1. amorphous InZnO_x (In/Zn = 5/1), O atom (bonded to 3 In and 1 Zn; to 2 In and 2 Zn without the defect; 2.75 Å from the defect) at an O vacancy holding two H (charge 0; as two H on metals; the missing O was bonded to 4 In and 1 Zn; nearest metals Zn at 1.7 Å, In at 2.4 Å, In at 2.6 Å, In at 2.7 Å and In at 2.7 Å): HSE06 on r2SCAN geometries (remark: such values missed their lab check; a learned potential made the glass) C_Q (e²qQ/h) of ¹⁷O -2.35 MHz
2. a-SiBCN containing 8 at.% H (Si28B24N54C8H10 cell), reaction Si-C + H2O → Si-OH + H-C of one molecule with one Si-C bond, prior to cleavage of a single 1.93 Å Si–C bond chosen for a low-lying transition state, molecule next to it, target Si bearing 3 N and 1 C, departing C bearing 2 B and 2 Si at 95°, 112° and 129° to that bond: r2SCAN+rVV10 (remark: the glass is a bond-switching model) internuclear distance r between the attacked silicon and the leaving carbon 2.02 angstrom, distance between the attacked Si and the O of the molecule 1.99 angstrom, distance between the attacking molecule's oxygen and the transferring hydrogen 1.00 angstrom, internuclear distance r from the migrating H to the leaving-group C 2.70 angstrom
3. gas-phase reaction VCl3(NHMe) → VCl3 + NHMe: CCSD(T)//PBE0-D3(BJ) (remark: not checked against measurements; the program warned about an electronic state) bond-breaking enthalpy at 298 K 313.1 kJ/mol
4. gaseous YF⁻, doublet, anion of: yttrium monofluoride: ωB97X-D3(BJ) (remark: more diffuse functions might bind the anion more) Hirshfeld charge of the yttrium atom -0.61 e, Hirshfeld charge of the fluorine atom -0.39 e, unpaired spin population on yttrium from Hirshfeld analysis 1.00, unpaired spin population on fluorine from Hirshfeld analysis 0.00
5. 2H-MoS2 (P63/mmc), O on S's site next to P on S's site, 2H polytype, at the measured lattice, charge -1, atom: P with 3 Mo at 2.44 Å and 1 O at 2.81 Å, part of the defect: HSE06 ΔSCF on r2SCAN geometries (remark: such values missed their lab check, which had only other elements) ΔEB(P 2p) relative to P_S (q = -1) 0.01 eV
6. bare Ru(0001), reaction C5H7O2* + H2O → Hacac + OH* at a full inhibitor layer of acetylacetone (enol) (bound by Hacac → C5H7O2* + ½ H2; 2.5 per nm²), 1.57 nm² cell, gas at 10 Pa: transition-state theory on optB88-vdW//r2SCAN+rVV10 (remark: r2SCAN+rVV10 missed its lab check on layers' densities and losses; a higher saddle may lie on the way; the loss may only thin the layer) common logarithm of the net per-site reaction rate in s⁻¹ at 150 °C, competition from other reactions ignored -1.7, common logarithm of the net per-site reaction rate in s⁻¹ at 250 °C, competition from other reactions ignored -0.9, common logarithm of the net per-site reaction rate in s⁻¹ at 350 °C, competition from other reactions ignored -0.7, common logarithm of the net per-site reaction rate in s⁻¹ at 450 °C, competition from other reactions ignored -0.5
7. ScAl (Pm-3m), aluminum-on-scandium antisite: PBEsol + dilute-defect thermodynamics with r2SCAN vibrations (remark: not checked against measurements) lg cd at thermal equilibrium, 400 °C, stoichiometric material, cd per lattice site -6.2, base-10 logarithm of the equilibrium number of defects per lattice site at 400 °C in off-stoichiometric material with 0.2 at.% excess aluminum -2.7, base-10 logarithm of the equilibrium number of defects per lattice site at 400 °C in off-stoichiometric material with 0.2 at.% excess scandium -9.7
8. ZrO2 (Pca21), Pt on Zr's site: G0W0@r2SCAN + r2SCAN relaxation energies (remark: spin-orbit coupling matters here, and is left out; less sure for a partly filled d or f shell; a charge may not be stable; the host's gap may be too narrow; not converged with the cell's size; not checked against measurements) (0/-1) level relative to the valence band maximum 2.82 eV
9. otherwise H-terminated 4H-SiC(0001) with bilayer steps, reaction SiF4(g) → SiF3* + F* (dissociative adsorption) at two neighbouring atoms of a step's edge (bare C and bare C), 2.62 nm² surface cell: rev-vdW-DF2//r2SCAN+rVV10 (remark: not checked against measurements) adsorption energy of the reactant before it reacts (negative values mean binding) -0.19 eV, energy of the product relative to the separated reactants -1.01 eV
10. gas-phase reaction AgEt → AgH + C2H4: r2SCAN-D4//PBE0-D3(BJ) (remark: not checked against measurements) enthalpy of activation at 298 K (one step) 226.2 kJ/mol
11. α-quartz SiO2, silicon-site tin, charge -1, spin 1/2, about C1 symmetry, nucleus: O with 2 Si at 1.60 to 1.64 Å, 3.31 Å from the atom with the most spin: r2SCAN on HSE06 geometries (remark: a lower, rearranged state exists; in a test radical the isotropic part was over 25% off the all-electron value) ¹⁷O Fermi contact term -18.2 MHz, ¹⁷O anisotropic hfi parameter (A∥ − a)/2 -1.49 MHz
12. NbTe4 (P4/mcc), geometry optimized at the r²SCAN level: PBEsol + Boltzmann transport with a constant mean free path (remark: the same calculation in r2SCAN missed its lab check; without dispersion, so weakly bound layers or chains may lie too far apart; so anisotropic that a polycrystal's value can lie far from the mean) effective carrier density derived from the magnitude of the averaged Hall coefficient at 295 K 0.375 ×10²² cm⁻³, Hall-effect mobility at 295 K per nm of carrier mean free path 3.90 cm²/(V s)